First-principles data

Within RPBE on r2SCAN geometries, sodium diffusing by the vacancy mechanism in niobium diboride (NbB2) (P6/mmm, no. 191) (substituting for Nb, as a complex with a vacant Nb site) (remark: the same calculation in r2SCAN missed its lab check) is found to have an activation energy of diffusion at a fixed vacancy concentration of 6.14 eV.
Within optB86b-vdW on r2SCAN geometries, calcium diffusing by the vacancy mechanism in tantalum mononitride (TaN) (P-62m, no. 189) (substituting for Ta, as a complex with a vacant Ta site) (remark: the same calculation in r2SCAN missed its lab check; may not be converged with the cell's size) is found to have an activation energy of diffusion at a fixed vacancy concentration of 4.18 eV.
Within PBEsol on r2SCAN geometries, Ir migration by the vacancy mechanism in ZrC (Fm-3m) (on Zr's site, paired with a vacancy of Zr) (remark: the same calculation in r2SCAN missed its lab check; a lower path may be missing) is found to have an activation energy of diffusion at a fixed vacancy concentration of 3.08 eV.
Beryllium diffusing by the vacancy mechanism in molybdenum mononitride (MoN) (Pnma, no. 62) (substituting for Mo, with an Mo vacancy partner, cell setting b < c < a) was studied in optB86b-vdW on r2SCAN geometries (remark: the same calculation in r2SCAN missed its lab check; the perfect host can distort, which makes this less sure; a structure wasn't relaxed in its final electronic state), where its activation energy of diffusion at a fixed vacancy concentration equals 2.08 eV.
Tungsten diffusing by the vacancy mechanism in vanadium aluminium carbide (V2AlC) (P63/mmc, no. 194) (substituting for Al, as a complex with a vacant Al site) was studied in r2SCAN meta-GGA (remark: this method missed its lab check), where its activation energy of diffusion at a fixed vacancy concentration equals 1.52 eV.
Within optB86b-vdW on r2SCAN geometries, silicon diffusing by the vacancy mechanism in Al3Ni2 (P-3m1, no. 164) (substituting for Ni, as a complex with a vacant Ni site) (remark: the same calculation in r2SCAN missed its lab check; the whole cell distorts, so it may depend on the cell's size; an upper bound) is found to have an activation energy of diffusion at a fixed vacancy concentration of 2.46 eV.
Within RPBE on r2SCAN geometries, Au migration by the vacancy mechanism in RhSi (Pnma) (on Rh's site, paired with a vacancy of Rh, axes b < a < c) (remark: the same calculation in r2SCAN missed its lab check; an upper bound) is found to have an activation energy of diffusion at a fixed vacancy concentration of 2.47 eV.
Within PBEsol on r2SCAN geometries, K migration by the vacancy mechanism in Ni2Si (Pnma) (on Ni's site, paired with a vacancy of Ni, axes b < a < c) (remark: the same calculation in r2SCAN missed its lab check; an upper bound) is found to have an activation energy of diffusion at a fixed vacancy concentration of 1.07 eV.
Within RPBE on r2SCAN geometries, chromium diffusing by the vacancy mechanism in nickel disilicide (NiSi2) (Fm-3m, no. 225) (substituting for Ni, as a complex with a vacant Ni site) (remark: the same calculation in r2SCAN missed its lab check) is found to have an activation energy of diffusion at a fixed vacancy concentration of 2.93 eV.
Palladium diffusing by the vacancy mechanism in ruthenium monosilicide (RuSi) (Pm-3m, no. 221) (substituting for Si, as a complex with a vacant Si site) was studied in r2SCAN meta-GGA (remark: this method missed its lab check; may not be converged with the cell's size), where its activation energy of diffusion at a fixed vacancy concentration equals 3.34 eV.